a-InGaZnO$_{4}$ (cooling rate 3 K/ps), O atom (bonded to 2 Ga and 1 Zn; 2.31 Å from the defect) at an O vacancy (charge 0; the missing O was bonded to 2 Ga and 1 Zn; nearest metals Ga at 1.4 Å, Zn at 1.4 Å, Ga at 2.1 Å, Zn at 3.5 Å and Zn at 3.6 Å) / HSE06 on r²SCAN geometries (remark: such values missed their lab check; a learned potential made the glass) / C_Q (e²qQ/h) of ¹⁷O -6.36 MHz